When the band of the skeletal bend at C bonded to O and Ru (mixed with the skeletal bend at Ru bonded to seven C and O; skeletal bend at CH bonded to two C and Ru; the highest in wavenumber of 3 such; 2 modes per cell) at the reacting site after the step O-H* + RuCpEt(CO)2 → O-Ru(C5H5)(CO)2* + C2H6 on α-cristobalite SiO2(101) with 4.9 single silanols per nm² (1.6 nm² cell) is calculated with r²SCAN+rVV10 (remark: the product may have lower forms), the fraction of the band's vibrational character from the assigned motion is 35 %.